According to PBEsol, rock-salt InSe [Fm-3m] has a formation energy of -0.44 eV/atom. Experimentally, InSe (phase not stated) has a formation enthalpy of -28 kcal/mol (298 K).

According to PET-MAD-S 1.6 (machine-learned potential), Zr$_4$CN$_2$ [#119] has a formation energy of -1.53 eV/atom.

At the rSCAN level, YTiS [#129] (remark: doubtful: it includes the strain energy of another functional's geometry) shows a formation energy of -1.42 eV/atom.

At the MACE-MPA-0 (machine-learned potential) level, LaTiBiO$_6$ [#149] shows a formation energy of -2.49 eV/atom.